Sc4SeS3 (Cmmm) / DFT (r2SCAN) / density: 4.01 g/cm³ / energy above competing phases: 32 meV/atom / cohesive energy: 5.48 eV/atom / states at Fermi level: 0.46 per eV per atom
SrHf4S8 (C2/m) / r2SCAN+rVV10 / density: 5.44 g/cm³ / energy above competing phases: 24 meV/atom / cohesive energy: 6.01 eV/atom / states at Fermi level: 0.33 per eV per atom
B2 TbMg / DFT (r2SCAN) / density: 5.53 g/cm³ / energy above competing phases: -21 meV/atom / states at Fermi level: 1.31 per eV per atom
YMoO3 (Pnma) / r2SCAN+U / density: 6.25 g/cm³ / energy above competing phases: -11 meV/atom
Cu2MoO4 (Fddd) / r2SCAN+U / density: 4.19 g/cm³ / energy above competing phases: 76 meV/atom
Sc2SnO (Pnma) / DFT (r2SCAN) / density: 4.79 g/cm³ / energy above competing phases: 94 meV/atom / cohesive energy: 5.48 eV/atom / states at Fermi level: 0.30 per eV per atom
RaBaDy4O8 (Pmc21) / PBE0 / density: 8.59 g/cm³ / energy above competing phases: 6 meV/atom
Zr4NiCu (I422) / DFT (r2SCAN) / density: 7.23 g/cm³ / energy above competing phases: 15 meV/atom / cohesive energy: 5.42 eV/atom / states at Fermi level: 0.93 per eV per atom
cubic STO (Pm-3m) / r2SCAN+rVV10 / density: 5.15 g/cm³ / energy above competing phases: -53 meV/atom / cohesive energy: 6.61 eV/atom; vs experiment: density 5.12 g/cm³ (293 K)
MgNiAl3 (P21/m) / DFT (r2SCAN) / density: 3.37 g/cm³ / energy above competing phases: 39 meV/atom / cohesive energy: 3.73 eV/atom / states at Fermi level: 0.35 per eV per atom
monoclinic Cu2GeS3 (Cc) / DFT (r2SCAN) / density: 4.48 g/cm³ / energy above competing phases: 9 meV/atom / cohesive energy: 3.83 eV/atom; vs experiment: density 4.413 g/cm³ (monoclinic, calculated from X-ray cell)
YAgTe2 (P-421m) / DFT (r2SCAN) / density: 6.27 g/cm³ / energy above competing phases: 5 meV/atom / cohesive energy: 3.98 eV/atom; vs experiment: density 6.45 g/cm³ (tetragonal, AgGdTe2 type, X-ray)